Calculated properties

With transition-state theory on r2SCAN+rVV10 (no better than guessing on published processes), we obtain for the initial uptake of (2,4-dimethylpentadienyl)(ethylcyclopentadienyl)ruthenium after the inhibitor butanethiol (100 Pa; a full layer wherever it stays) on pristine TiN(100) compared to amorphous Si3N4 bearing NH2 (4.3 nm⁻²) and NH (4.3 nm⁻²) (precursor gas at 10 Pa) (remark: this method missed its lab check on sticking probabilities; first steps on ideal surfaces, not a film's selectivity; one patch of a glass that a learned potential made; the limits are for a further step that takes 1 s or no time; the slab has a lower form; this approach missed its lab check on selectivity; uptake on Si3N4 may be too low; uptake on TiN(100) is rough) a lower end of the estimated range of log10 of the TiN(100) versus Si3N4 uptake-rate ratio at 150 °C of -83.5 and an upper limit of the base-10 logarithm of the uptake rate on TiN(100) relative to Si3N4 at 150 °C of -75.8.